First-principles data

Crystal; Symmetry; Theory; Largest shear thickness coupling k2 [%]; Largest clamped film e31f [C/m²]; Largest harvesting figure [GPa]
Ag5PS4Cl2; Amm2; DFT (r2SCAN); 16.2; 0.51; 2.8
CrCu2Se4; P-42m; r²SCAN+rVV10 and r²SCAN; 2.3; 0.30; 1.1
PbBaGeO4; P212121; DFT (r2SCAN); 0.4; 0.17; 0.21
ordered MoTe0.5S1.5; P3m1; r²SCAN+rVV10 and r²SCAN; 1.2; 0.08; 0.04
GeAsP; C2; r²SCAN+rVV10 and r²SCAN; 0.1; 0.07; 0.06
ScGeSbO6; P42nm; DFT (r2SCAN); 0.1; 0.15; 0.18
ErAgTe2; P-421m; r²SCAN+rVV10 and r²SCAN; 2.0; 0.56; 2.1
KZnCO3F; P-6c2; DFT (r2SCAN); 0.6; 0.15; 0.37